Y3InCu4O8 [R-3m] by PBEsol => cell volume per atom 15 Å³ per atom
tetragonal Rb2NaIrCl6 [I4/m, tetragonal] by HSE06 => E_form -1.5 eV/atom
cubic Sc2Hf2O7 [Fd-3m, cubic] by SCAN+rVV10 => conduction-band effective mass 0.68 m_0
Mg2LaPt2 [I4/mmm] by HSE06 => cell volume per atom 21 Å³ per atom
rhombohedral Ba2Ni2In [R-3m, rhombohedral], at 1 GPa by r2SCAN (remark: without LO-TO splitting) => maximum zone-center phonon frequency (no LO-TO splitting) 220 cm-1
cubic Pd2InMg [Fm-3m, cubic] by BEEF-vdW => density of states N(E) averaged over approximately E_F ± 0.2 eV 0.373 states/eV per atom, avg. Fermi velocity v_F 9.743 10⁵ m/s, unscreened plasma energy averaged over polarisation directions 7.808 eV, ⟨ρλ⟩ (orientational average) 8.370 10⁻¹⁶ Ω m²
tetragonal SrNbNO2 [I4cm, tetragonal], +0.5% uniaxial strain along [110] by HSE06 => minimum optical phonon frequency ω_min at the Γ point (imaginary modes negative) 56.65 cm-1
tetragonal AgSc2AsSe2 [I-4m2, tetragonal], +3% uniaxial strain along [100], other dimensions held by r2SCAN => energy difference ΔE with respect to the unstrained lattice 5.608 meV per atom, uniaxial stress (+ tensile, − compressive) 2.133 GPa